Calculated properties

* Hf3ZrP4 (space group P3m1), neutral P vacancy (site 2 of 4), 32-atom cell: r2SCAN meta-GGA mean outward NN displacement Δr around the defect 0.076 angstrom, maximum change in position of a host atom 0.088 angstrom
* CaMgSn6 (space group P4/mmm), neutral Sn vacancy (next to 2 Ca, 2 Mg and 8 Sn), 32-atom cell: r2SCAN meta-GGA mean outward NN displacement Δr around the defect -0.047 angstrom, maximum change in position of a host atom 0.151 angstrom
* U$_2$Ir$_2$Sn (space group P4/mbm), neutral V$_\text{U}$ defect, 30-atom cell: DFT (PBEsol) mean outward NN displacement Δr around the defect 0.056 angstrom, maximum change in position of a host atom 0.176 angstrom
* K$_3$Ag$_3$Sb$_2$ (space group R$\bar{3}$m), neutral V$_\text{Sb}$ defect, 32-atom cell: r2SCAN meta-GGA mean outward NN displacement Δr around the defect 0.059 angstrom, maximum change in position of a host atom 0.295 angstrom
* Zr$_2$V$_3$Pt (space group P6$_3$/mmc), neutral antisite vanadium on the Zr sublattice, 36-atom cell: r2SCAN meta-GGA mean outward NN displacement Δr around the defect -0.038 angstrom, maximum change in position of a host atom 0.057 angstrom
* MnHfAs$_2$ (space group P$\bar{3}$m1), neutral V$_\text{Hf}$ defect, 32-atom cell: r2SCAN meta-GGA mean outward NN displacement Δr around the defect -0.054 angstrom, maximum change in position of a host atom 0.137 angstrom
* Sc$_4$Ga$_2$CN (space group P$\bar{3}$m1), neutral Ga$_\text{Sc}$ defect (next to 3 N), 32-atom cell: r2SCAN meta-GGA mean outward NN displacement Δr around the defect 0.188 angstrom, maximum change in position of a host atom 0.306 angstrom
* Hf$_4$Zr$_4$CN$_7$ (space group Cm), neutral V$_\text{Zr}$ defect (site 2 of 4), 48-atom cell: r2SCAN meta-GGA mean outward NN displacement Δr around the defect 0.073 angstrom, maximum change in position of a host atom 0.111 angstrom
* Si$_2$C (space group I$\bar{4}$m2), neutral V$_\text{Si}$ defect (next to 4 C), 54-atom cell: r2SCAN meta-GGA mean outward NN displacement Δr around the defect 0.244 angstrom, maximum change in position of a host atom 0.246 angstrom
* Sc$_2$GeSe (space group R$\bar{3}$m), neutral V$_\text{Ge}$ defect, 28-atom cell: r2SCAN meta-GGA mean outward NN displacement Δr around the defect 0.070 angstrom, maximum change in position of a host atom 0.073 angstrom
* Y$_3$PdZn$_2$ (space group P4/mmm), neutral V$_\text{Zn}$ defect, 24-atom cell: r2SCAN meta-GGA mean outward NN displacement Δr around the defect -0.016 angstrom, maximum change in position of a host atom 0.174 angstrom
* In$_3$As$_2$Sb (space group P$\bar{3}$m1), neutral As$_\text{In}$ defect (next to 6 As), 24-atom cell: DFT (PBEsol) mean outward NN displacement Δr around the defect -0.103 angstrom, maximum change in position of a host atom 0.105 angstrom
* Ga2Al4As3Sb3 (space group Pm), neutral As vacancy (site 2 of 3), 24-atom cell: r2SCAN meta-GGA mean outward NN displacement Δr around the defect -0.131 angstrom, maximum change in position of a host atom 0.862 angstrom
* MgY$_2$S$_3$ (space group P$\bar{3}$m1), neutral V$_\text{S}$ defect (next to 3 Mg and 3 Y), 24-atom cell: r2SCAN meta-GGA mean outward NN displacement Δr around the defect -0.046 angstrom, maximum change in position of a host atom 0.084 angstrom
* ordered IrGa$_{0.2}$Al$_{0.8}$ (space group P4/mmm), neutral V$_\text{Al}$ defect (site 2 of 2), 40-atom cell: r2SCAN meta-GGA mean outward NN displacement Δr around the defect -0.016 angstrom, maximum change in position of a host atom 0.116 angstrom
* ordered Ti$_5$Ge$_{1.5}$Si$_{1.5}$ (space group Amm2), neutral V$_\text{Si}$ defect (site 2 of 2), 32-atom cell: r2SCAN meta-GGA mean outward NN displacement Δr around the defect -0.001 angstrom, maximum change in position of a host atom 0.098 angstrom
* ThS$_2$ (space group Fm$\bar{3}$m), neutral V$_\text{Th}$ defect, 48-atom cell: r2SCAN meta-GGA mean outward NN displacement Δr around the defect -0.001 angstrom, maximum change in position of a host atom 0.029 angstrom
* In$_5$Al$_3$As$_6$Sb$_2$ (space group P1), neutral Sb$_\text{In}$ defect (site 5 of 5), 32-atom cell: r2SCAN meta-GGA mean outward NN displacement Δr around the defect 0.128 angstrom, maximum change in position of a host atom 0.231 angstrom
* SrPbCdO2Cl2 (space group Cm), neutral Pb-on-Cd antisite, 28-atom cell: r2SCAN meta-GGA mean outward NN displacement Δr around the defect 0.275 angstrom, maximum change in position of a host atom 0.288 angstrom
* LaFeSi3 (space group I4mm), neutral La vacancy, 25-atom cell: r2SCAN meta-GGA mean outward NN displacement Δr around the defect -0.156 angstrom, maximum change in position of a host atom 0.338 angstrom
* In5P3AsSb (space group Cm), neutral P vacancy (site 3 of 3), 30-atom cell: r2SCAN meta-GGA mean outward NN displacement Δr around the defect -0.172 angstrom, maximum change in position of a host atom 0.582 angstrom
* ScMoB2 (space group Amm2), neutral Mo vacancy, 28-atom cell: r2SCAN meta-GGA mean outward NN displacement Δr around the defect 0.021 angstrom, maximum change in position of a host atom 0.121 angstrom
* CdHg3S2Te2 (space group Amm2), neutral Hg-on-Cd antisite, 32-atom cell: r2SCAN meta-GGA mean outward NN displacement Δr around the defect 0.019 angstrom, maximum change in position of a host atom 0.045 angstrom
* SrAg$_6$As$_2$ (space group P4/mmm), neutral V$_\text{As}$ defect, 36-atom cell: r2SCAN meta-GGA mean outward NN displacement Δr around the defect -0.075 angstrom, maximum change in position of a host atom 0.120 angstrom
* MgPt$_6$Sn (space group P4/mmm), neutral Pt$_\text{Sn}$ defect, 32-atom cell: r2SCAN meta-GGA mean outward NN displacement Δr around the defect -0.022 angstrom, maximum change in position of a host atom 0.029 angstrom
* InGa$_4$P$_4$As (space group R3m), neutral P$_\text{Ga}$ defect (site 4 of 4), 30-atom cell: HSE06 hybrid DFT mean outward NN displacement Δr around the defect 0.044 angstrom, maximum change in position of a host atom 0.085 angstrom
* Y2PtCu4Ga3 (space group P-4m2), neutral Pt-on-Ga antisite (5-fold site), 30-atom cell: r2SCAN meta-GGA mean outward NN displacement Δr around the defect 0.024 angstrom, maximum change in position of a host atom 0.509 angstrom
* Mg2Cd2S3Te (space group R3m), neutral S vacancy (next to 3 Cd and 1 Mg), 32-atom cell: r2SCAN meta-GGA mean outward NN displacement Δr around the defect -0.246 angstrom, maximum change in position of a host atom 0.279 angstrom
* Ta$_2$NbNi$_3$Al$_6$ (space group Cm), neutral V$_\text{Al}$ defect (site 1 of 6), 36-atom cell: r2SCAN meta-GGA (remark: doubtful: a label or description may not fit the structure that was computed) mean outward NN displacement Δr around the defect -0.160 angstrom
* Ti2NiAl (space group I4/mmm), neutral Al-on-Ni antisite, 32-atom cell: r2SCAN meta-GGA mean outward NN displacement Δr around the defect 0.085 angstrom, maximum change in position of a host atom 0.093 angstrom
* CsNiC$_2$N$_2$Br (space group I4/mmm), neutral Ni$_\text{Br}$ defect, 28-atom cell: r2SCAN meta-GGA (remark: doubtful: the cell, or its vacuum, may be too small for this result) mean outward NN displacement Δr around the defect -0.251 angstrom, maximum change in position of a host atom 0.355 angstrom
* K$_2$SrThSe$_4$ (space group P2/m), neutral V$_\text{Se}$ defect (next to 3 K, 1 Sr and 2 Th), 32-atom cell: HSE06 hybrid DFT mean outward NN displacement Δr around the defect -0.026 angstrom, maximum change in position of a host atom 0.096 angstrom